DFT results

r²SCAN+U gives VCsF3 in P6_3/mmc, No. 194 a volume of 18.4 Å³ per atom. r²SCAN+U+rVV10 gives W2Br3Cl3 in Pmmn, No. 59 a volume of 27.6 Å³ per atom.